Compound, Symmetry, Case, Theory, Result
tetragonal zirconium rhodium copper silicide ZrRhCuSi₂, I-4m2, -, GGA-PBEsol, DOS near EF (about ±0.4 eV) 0.479 states/eV per atom
tetragonal intermetallic Mg₄La₃ (101), I4/mmm, slab thickness = 10.3 Å, r2SCAN meta-GGA, mean distance to the closest neighbouring atom 3.209 angstrom; film thickness measured between the outermost atomic centers 9.335 angstrom; closest atom–atom distance 3.044 angstrom